| Compound | System | Theory | Remark | Shift of the highest occupied level from its position in the polar Pca2_1 film, using anion alignment [eV] | CBM relative to the polar Pca21 film's CBM, anion-aligned [eV] |
|---|---|---|---|---|---|
| antipolar orthorhombic (Pbca) Hf0.5Zr0.5O2 with Ce on 6.25% of the cation sites | clamped to the polar phase's (111) plane at -2% biaxial strain, in its own lowest orientation, one quasi-random Hf15Zr15Ce2O64 cell | HSE06 on r2SCAN+rVV10 geometries | not checked against measurements | -0.13 | 0.05 |
| monoclinic (P21/c) Hf0.5Zr0.5O2 with Ga on 6.25% of the cation sites and compensating vacancies on 1.56% of the O sites | clamped to the polar phase's (001) plane at 0% biaxial strain, in its own lowest orientation, one quasi-random Hf15Zr15Ga2O63 cell | HSE06 on r2SCAN+rVV10 geometries | not checked against measurements | -0.07 | 0.21 |
| strontium-doped HfO2, monoclinic P21/c polymorph, 3.12% cation-site substitution, 1.56% of O sites vacant as compensation | clamped to the polar phase's (001) plane at -3% biaxial strain, in its own lowest orientation, one quasi-random Hf31SrO63 cell | HSE06 on r2SCAN+rVV10 geometries | not checked against measurements | -0.09 | 0.02 |
| magnesium-doped HfO2 in the polar Pca2_1 phase, Mg on 3.12% of cation sites with compensating V_O on 1.56% of O sites | clamped to the polar phase's (001) plane at +3% biaxial strain, in its own lowest orientation, one quasi-random Hf31MgO63 cell | HSE06 on r2SCAN+rVV10 geometries | not checked against measurements | -0.01 | 0.05 |
| lanthanum-doped Hf0.5Zr0.5O2, monoclinic P21/c polymorph, 6.25% cation-site substitution, 1.56% of O sites vacant as compensation | clamped to the polar phase's (001) plane at -1% biaxial strain, in its own lowest orientation, one quasi-random Hf15Zr15La2O63 cell | HSE06 on r2SCAN+rVV10 geometries | not checked against measurements | -0.03 | 0.00 |
| polar orthorhombic HfO2 (space group Pca2₁) | clamped to the polar phase's (111) plane at +3% biaxial strain, in its own lowest orientation | HSE06 on r2SCAN+rVV10 geometries | not checked against measurements | 0.00 | 0.00 |
| antipolar o-phase of ZrO2 with space group P 2_1/b 2_1/c 2_1/a (Pbca) | clamped to the polar phase's (111) plane at -3% biaxial strain, in its own lowest orientation | HSE06 on r2SCAN+rVV10 geometries | not checked against measurements | -0.10 | -0.16 |
| ZrO2 in the antipolar Pbca structure with a cation-site Si doping level of 6.25% | clamped to the polar phase's (001) plane at -2% biaxial strain, in its own lowest orientation, one quasi-random Zr30Si2O64 cell | HSE06 on r2SCAN+rVV10 geometries | not checked against measurements | 0.01 | -0.20 |
| gadolinium-doped Hf0.5Zr0.5O2, monoclinic P21/c polymorph, 6.25% cation-site substitution, 1.56% of O sites vacant as compensation | clamped to the polar phase's (001) plane at -1% biaxial strain, in its own lowest orientation, one quasi-random Hf15Zr15Gd2O63 cell | HSE06 on r2SCAN+rVV10 geometries | not checked against measurements; 4f levels left out | -0.07 | 0.39 |
| antipolar orthorhombic Pbca ZrO2 with cation fractions of 6.25% yttrium and 6.25% tantalum | clamped to the polar phase's (001) plane at +2% biaxial strain, in its own lowest orientation, one quasi-random Zr28Y2Ta2O64 cell | HSE06 on r2SCAN+rVV10 geometries | not checked against measurements | -0.08 | -0.23 |
| antipolar o-Hf0.5Zr0.5O2 (Pbca) with 6.25% Sc cation substitution compensated by 1.56% vacancies on the O sublattice | clamped to the polar phase's (001) plane at -3% biaxial strain, in its own lowest orientation, one quasi-random Hf15Zr15Sc2O63 cell | HSE06 on r2SCAN+rVV10 geometries | not checked against measurements | -0.23 | -0.11 |
| t-phase ZrO2 (space group P42/nmc) with 6.25 cation% Ge | clamped to the polar phase's (001) plane at -3% biaxial strain, in its own lowest orientation, one quasi-random Zr30Ge2O64 cell | HSE06 on r2SCAN+rVV10 geometries | not checked against measurements | -0.13 | 0.36 |